DFT results

1. orthorhombic W<sub>2</sub>NiB<sub>2</sub> (No. 71), electrons: r2SCAN with spin–orbit coupling (remark: The undoped crystal's own electrons and holes change the coefficient by 10 μV/K or more up to 10²¹ per cm³ at 300 K, up to 10²¹ at 600 K and up to 10²¹ at 900 K, and the second set's often at heavier doping and lower temperature too. Those values, of which some even have their sign reversed, hang on the overlap, and on giving electrons and holes the same relaxation time. r2SCAN can close a real gap. HSE06 gives these bands no gap) maximum power factor per unit relaxation time (PF/τ) at 300 K 0.25 ×10¹⁰ W/(m K² s), maximum power factor per unit relaxation time (PF/τ) at 600 K 0.13 ×10¹⁰ W/(m K² s), maximum power factor per unit relaxation time (PF/τ) at 900 K 0.22 ×10¹⁰ W/(m K² s)